We ran r2SCAN with semicore states on an O atom (bonded to 2 In and 1 Zn at 1.89 to 2.11 Å) in low-density a-InGaZnO<sub>4</sub> (ρ = 4.75 g/cm³) (quenched sample no. 8, free of defects) (remark: such values missed their lab check; a learned potential made the glass) and found that its ¹⁷O quadrupolar coupling constant C_Q is 4.44 MHz.